dissociation of an isolated AlHI molecule into AlH and I⁻ upon capture of a free electron by PBE0-D3(BJ)//ωB97X-D3(BJ) (remark: not checked against measurements) -> thermochemical threshold energy at 0 K -0.58 eV